Within RPBE on rescaled r2SCAN geometries, a freestanding (100) thin film (t = 2.41 nm) of cubic CoSi in No. 198 (thickness 44 atomic layers, two mixed Co/Si surfaces, each cut 0.87 Å above the underlying Co/Si layer) (remark: this method missed its lab check on elements' work functions) is found to have a work function of 4.44 eV. A free-standing 0.67 nm thick (111) film of Ir in Fm-3m (3 atomic layers, with 7.8 O atoms/nm² adsorbed in an ordered layer on the top face) was studied in RPBE on rescaled r2SCAN geometries (remark: this method missed its lab check on elements' work functions), where its WF (avg. of top and bottom faces) equals 5.63 eV. Within rev-vdW-DF2, surface-bound CH₃CH(CH₂)CH₃ on the Al-terminated (001) plane of theta-phase CuAl₂ (slab area 1.46 × 10⁻¹⁴ cm² per cell) (remark: the surface itself rearranges; at best metastable in rev-vdW-DF2; may be far too high, as forms that rebuild the surface were set aside) is found to have an electron work function at a surface coverage of 6.2 nm⁻² of 3.89 eV and a mean Bader charge per adsorbate at 6.2 per nm² of -0.72 e. initially unpassivated copper (111) surface with hydrogen adsorbed to an areal density of 9.1 atoms/nm² (periodic surface cell, 0.66 nm² in area) was studied in r2SCAN+rVV10 (remark: this method missed its lab check on level shifts), where its work function Φ equals 4.95 eV and its modification-induced work function change, ΔΦ equals 0.00 eV.